Compound, Space group, Case, Method, Electron work function [eV]
BaYPd2Ga2, P-3m1, "(11-20) surface, thickness t = 9.0 Å", hybrid DFT (HSE06), 3.12